First-principles data

Within r2SCAN+rVV10, orthorhombic GeS (001) on wolframite InNbO4 (010) is found to have a W_sep of 0.48 J m⁻², a shortest interatomic distance across the interface of 1.97 Å and an interface dipole Δ of 0.08 eV.

an InAlAs (68.75% In)/InAsP (75% P) heterostructure, pseudomorphic on InP(110) was studied in HSE06 + SOC, where its conduction-band edge of InAs0.25P0.75 above that of In0.6875Al0.3125As equals -0.100 eV, its valence-band edge of In0.6875Al0.3125As above that of InAs0.25P0.75 equals 0.190 eV, its theoretical energy gap of In0.6875Al0.3125As equals 1.024 eV and its theoretical energy gap of InAs0.25P0.75 equals 1.114 eV.

Within r2SCAN+rVV10, hexagonal BN (0001) on tetragonal CuInS2 (101) is found to have a W_sep of 0.24 J m⁻², a shortest interatomic distance across the interface of 3.03 Å and an interface dipole Δ of -0.23 eV.

MgEr on α-Ga2O3(0001) was studied in r²SCAN, where its interfacial energy per unit area (γ_int) equals -9.04 J m⁻².

hexagonal TaB2 (10-11) on rhombohedral Ag3AsSe3 (11-20) was studied in r2SCAN+rVV10, where its shortest interatomic distance across the interface equals 2.05 Å and its interface dipole Δ equals -0.39 eV.

Within r2SCAN+rVV10 with HSE06 band edges, fcc Rh (110) on trigonal Si3N4 (10-10) (remark: this method failed a lab check: a barrier's change between two metals on one substrate) is found to have a Schottky barrier to the conduction band of 4.00 eV and a Schottky barrier to the valence band of 2.15 eV.

Within r2SCAN+rVV10 with HSE06 band edges, cubic Y2O3 (110) on a cubic GaSb (110) substrate is found to have a valence-band edge of Y2O3 above that of GaSb of -2.73 eV and a conduction-band edge of Y2O3 above that of GaSb of 2.34 eV.

Within r2SCAN+rVV10, a MoTeS/PtTeS van der Waals heterostructure is found to have an areal binding energy of 16.89 meV/Å^2, a d_interlayer of 3.217 Å and an interface dipole Δ of -0.123 eV.

Within r2SCAN+rVV10, TiN(001) on Ni2Si(100) (Co2Si structure) is found to have a W_sep of 2.18 J m⁻², an adhesion work (no more than twice the surface energy of the metal) of 2.18 J m⁻², a contact angle of 77 ° and a vertical distance across the interface of 1.87 Å.

Within HSE06 + SOC, an InGaP (87.5% In)/InP heterostructure, pseudomorphic on In0.9375Ga0.0625P(001) is found to have a conduction-band edge of InP above that of In0.875Ga0.125P of -0.010 eV, a valence-band edge of In0.875Ga0.125P above that of InP of 0.004 eV, a theoretical energy gap of In0.875Ga0.125P of 1.399 eV and a theoretical energy gap of InP of 1.392 eV.

rhombohedral Ti2O3 (0001) on tetragonal BaSe3 (100) was studied in r2SCAN+rVV10 (remark: this method failed a lab check: work of separation), where its W_sep equals 2.20 J m⁻².

cubic AcH2 (111) on orthorhombic Si2N2O (110) was studied in r2SCAN+rVV10 with HSE06 band edges (remark: this method failed a lab check: a barrier's change between two metals on one substrate), where its Schottky barrier to the conduction band equals 3.11 eV and its Schottky barrier to the valence band equals 3.54 eV.